First-principles data

| Formula | Space group | System | Method | Calculated minimum vertical band gap [eV] |
|---|---|---|---|---|
| LaAuOSe | No. 129 | - | DFT (LDA) | 0.354 |
| MgInBi | No. 216 | - | mBJ | 0.166 |
| SrOBr | C2/m | on the lattice of CaOBr | ωB97X | 10.07 |
| Mg2GaPN4 | Pmn21 | +0.8% biaxial strain in the (001) plane | DFT-HSE06 | 3.953 |